Simulation summary

Calculations on the point defect In(Pd)^{0} in AlAu2InPd2Ti2 (P-4m2) (vs. pure elements, 32 atoms/cell) with PBEsol yield a defect formation energy of 1.7 eV.

Calculations on the point defect Al(Ti)^{0} in Al3C3Hf4Ti2 (C2/c) (vs. pure elements, 24 atoms/cell) with HSE06 (remark: doubtful: it includes the strain energy of another functional's geometry) yield a defect formation energy of 2.3 eV.

Calculations on the point defect V(Al)^{0} (site 3 of 4) in Al2InN4Sc (P3m1) (vs. pure elements, 48 atoms/cell) with r²SCAN yield a defect formation energy of 9.0 eV.

With r²SCAN, we obtain for the point defect V(Ga)^{0} in Ga2HfZn (P4/mmm) (vs. pure elements, 32 atoms/cell) a defect formation energy of 1.0 eV.

Calculations on the point defect Cu(i)^{0} in HgSeTe2Zn2 (P3m1) (vs. pure elements, 36 atoms/cell) with r2SCAN+SOC (remark: doubtful) yield a defect formation energy of 1.6 eV.

With PET-OMat-S (machine-learned potential), we obtain for a neutral Sn interstitial in Mg4GaSn3 (P4/mmm) (32-atom cell, from the pure elements) a defect formation energy of 0.7 eV.

With OFR2, we obtain for a neutral As-on-Pd antisite (site 2 of 3) in La2Pd4As3P (P-4m2) (40-atom cell, from the pure elements) (remark: doubtful: it includes the strain energy of another functional's geometry) a defect formation energy of 1.5 eV.

Calculations on the point defect Ga(Cu)^{0} (4-fold site) in Cu2Ga2Y (P4/nmm) (vs. pure elements, 30 atoms/cell) with r²SCAN yield a defect formation energy of -0.5 eV.

With r²SCAN, we obtain for the point defect V(S)^{0} (site 2 of 3) in Cd7S5Se2 (I-4m2) (vs. pure elements, 28 atoms/cell) a defect formation energy of 3.0 eV.

With AM05, we obtain for the point defect Ca(Te)^{0} in CaSrTe4 (P4/nbm) (vs. pure elements, 24 atoms/cell) (remark: doubtful: it includes the strain energy of another functional's geometry) a defect formation energy of -0.7 eV.

Calculations on the point defect V(S)^{0} in AlAuS2 (P4_2/m) (vs. pure elements, 32 atoms/cell) with r²SCAN yield a defect formation energy of 2.1 eV.

Calculations on a neutral O vacancy (site 1 of 4) in Ga2Ti2O7 (P21/c) (44-atom cell, from the pure elements) with MACE-MPA-0 (machine-learned potential) yield a defect formation energy of 4.6 eV.

With r2SCAN+D3(BJ), we obtain for the point defect Zn(Ru)^{0} in RhRuTiZn (P4mm) (vs. pure elements, 32 atoms/cell) a defect formation energy of 0.1 eV.

Calculations on the point defect V(Ti)^{0} in Al2BaO8Ti2 (P-3) (vs. pure elements, 26 atoms/cell) with r2SCAN+D3(BJ) yield a defect formation energy of 16.8 eV.

With r²SCAN, we obtain for the point defect V(Zn)^{0} in AuZn4Zr (P6/mmm) (vs. pure elements, 36 atoms/cell) a defect formation energy of 0.4 eV.

Calculations on a neutral Zn interstitial in spinel CdIn2O4 (Fd-3m) (28-atom cell, from the pure elements) with r²SCAN (remark: doubtful: it includes the strain energy of another functional's geometry) yield a defect formation energy of 2.9 eV.